At the r2SCAN+rVV10 level, HCl on an initially clean (110) surface of NiAl (non-dissociative adsorption, θ = 1.08 nm⁻²) shows a closest nonbonded contact between adsorbate H and surface Ni of 2.35 Å and a maximum adsorption-induced Cl–H bond length change of 0.028 Å.